| formula | space group | case | functional | formation energy [eV/atom] |
|---|---|---|---|---|
| manganese(II) pyrovanadate | #162 | - | r2SCAN+U | -2.3 |
| Ca₅CdSn₃ | #166 | - | r²SCAN | -0.6 |
| BF₇KSb | #143 | - | GGA-PBE | -2.7 |
| Ca₃NaO₆Ru | #167 | - | r²SCAN | -2.5 |
| CsF₂Na | #63 | - | r²SCAN | -2.8 |
| K2HfI6 | I4/m | - | r2SCAN+rVV10 | -1.3 |
| AgCl₅Cs₂Pt | #123 | - | r²SCAN | -1.4 |
| BeLi₂O₄Ti | #7 | - | r²SCAN | -2.8 |
| SrNi3 | R-3m | - | r²SCAN | 0.0 |
| Mn₃O₁₀P₂ | #2 | - | r2SCAN+U | -2.2 |
| lithium zinc orthosilicate | #121 | no spin | r2SCAN+U | -2.6 |
| Ca3MnNi8 | R3m | - | r²SCAN | -0.1 |
| germanous chloride | #43 | - | rev-vdW-DF2 | -0.9 |
| CaPRu | #129 | - | r²SCAN | -0.9 |
| CaF₈LiPa | #82 | - | r²SCAN | -4.0 |
| Co3MnO4 | R-3m | - | r2SCAN+U | -1.4 |
| Bi₂Sn₂Te₅ | #156 | - | r2SCAN+rVV10 | -0.3 |
| Ca2RuO4 | P21/c | - | r²SCAN | -2.4 |
| CuPtSc₂ | #225 | - | GGA-PBE | -0.8 |
| Au₂KSn₂ | #139 | - | r²SCAN | -0.3 |
| boron thiophosphate | #118 | - | r2SCANh | -0.3 |
| IrNaP₂Pt | #152 | - | GGA-PBE | -0.5 |
| CoFeO3(OH) | C2/m | - | r2SCAN+rVV10 | -1.3 |
| Th₂Zn₁₇ | #166 | - | r²SCAN | -0.3 |
| cubic sodium tetraselenoantimonate | #217 | - | HSE | -0.8 |
| BRbSe₃ | #14 | - | r2SCAN+rVV10 | -0.7 |
| RbSc2F7 | Cmmm | - | r2SCAN+rVV10 | -4.1 |
| C₂KO₆Sc | #148 | - | r2SCAN+rVV10 | -2.3 |
| Li₂NNa | #194 | - | r²SCAN | -0.1 |
| CrO₆SiTa | #102 | - | r2SCAN+U | -2.9 |
| RbLuHf2O6 | Pmc21 | - | r2SCAN+rVV10 | -3.5 |
| GeIrNi | #62 | no spin | r²SCAN | -0.2 |